Calculated properties

Co1 Np1 Pa1 S4 in P-1, triclinic; r2SCAN meta-GGA; E(VB) − E(VB−1) in the spin channel of the valence-band maximum 0.55 eV
T′-neodymium copper oxide; r2SCAN meta-GGA; E(VB) − E(VB−1) in the spin channel of the valence-band maximum 0.34 eV